HSE06 hybrid DFT predicts that vanadium at an interstitial site in germanium (at the measured lattice, charge +2, spin 3/2, about Td symmetry, nucleus: Ge with 4 Ge at 2.44 Å, 5.02 Å from the atom with the most spin, mean of 4 alike) (remark: the isotropic part lacks core polarization) has a smallest-magnitude principal value of the ⁷³Ge hyperfine tensor of -3.48 MHz, a germanium-73 hyperfine tensor eigenvalue with the middle absolute value of -3.48 MHz and a germanium-73 hyperfine interaction along the principal axis of strongest coupling of -4.21 MHz.
HSE06 hybrid DFT gives a F-for-O substitution paired with a F-for-O substitution in hexagonal germania (charge -1, spin 1/2, about C1 symmetry, nucleus: Ge with 2 O at 1.82 Å, 1 F at 1.83 Å and 1 Ge at 2.67 Å, with the most spin) (remark: this charge is never the stable one; the isotropic part lacks core polarization) a smallest-magnitude principal value of the ⁷³Ge hyperfine tensor of -665 MHz, a germanium-73 hyperfine tensor eigenvalue with the middle absolute value of -667 MHz and a germanium-73 hyperfine interaction along the principal axis of strongest coupling of -695 MHz.